formula; system; theory; remark; lg(r_net / s⁻¹) per site, competing pathways excluded, T = 150 °C; lg(r_net / s⁻¹) per site, competing pathways excluded, T = 250 °C; lg(r_net / s⁻¹) per site, competing pathways excluded, T = 350 °C
a-HfO₂ with a surface OH coverage of 6.7 per nm²; "reaction HfCl4 → HfCl3* + Cl* at a full inhibitor layer of butyl(dimethylamino)dimethylsilane (bound by SiMe2(nBu)(NMe2) + H* → SiC6H15* + C2H7N; 2.5 per nm²), 1.19 nm² cell, gas at 10 Pa"; transition-state theory on ωB97M-V//r²SCAN+rVV10; "not checked against measurements; from a constrained structure, not a true saddle; in the adsorbed product the ligand only bridges to the surface; one patch of a glass that a learned potential made; other bonds change too; the top may be a constrained point on the way into the layer; the top of the way in, as none of the reaction's own was located; with estimated vibrations"; -10.0; -8.4; -7.3